Simulation summary

| compound | method | ideal work of separation [J m-2] | minimum interfacial distance [Å] | interface dipole barrier [eV] |
|---|---|---|---|---|
| GaSb(100) (F-43m)/RbF(100) (Fm-3m) junction | r²SCAN+rVV10 | 0.35 | 1.91 | 1.86 |
| CaTiSiO5(100) (P2_1/c)/CdS(10-10) (P6_3mc) junction | r²SCAN+rVV10 | 0.53 | 2.28 | -0.78 |